DFT results

Crystal, Space group, Method, Remark, Mixing energy relative to TaNi and NbNi in the P4/nmm structure [meV/atom]
ordered Ta₀.₂₅Nb₀.₇₅Ni, I4mm, LDA, doubtful: it includes the strain energy of another functional's geometry, 0.372